Computed values

ZnInGaO4 [R3m], Li on In's site / DD-RSH-CAM (remark: this charge state isn't settled) / closest lithium–oxygen distance, charge state -2: 2.24 Å / off-center displacement of Li (charge state -2): 0.07 Å
SiO2 in a low-density amorphous state, reaction Si-O + HF → Si-F + H-O of one molecule with one Si-O bond, single reaction site picked for a low TS: breaking bond 1.61 Å, first shell of attacked Si 4 O, first shell of leaving O 2 Si, angle at leaving atom 125° / rev-vdW-DF2 on r2SCAN+rVV10 geometries (remark: not checked against measurements; the glass is a bond-switching model) / E(pre-reaction complex) − E(empty glass) − E(free molecule): -0.22 eV
a free-standing (111) film of 5 cation layers cut from polar orthorhombic (Pca21) HfO2, polar axis c, with 3 NH3 taken up on each face per 45 Å² cell / r2SCAN on r2SCAN+rVV10 geometries (remark: not checked against measurements; sensitive to the arrangement of H) / vacuum level of the positively polarized surface relative to the negatively polarized surface: -1.60 eV